Calculated properties

PET-MAD-S 1.6 (machine-learned potential) run on Y-Au-Ag compound YAu4Ag2 [I4/mmm] finished: formation energy per atom = -0.41 eV atom⁻¹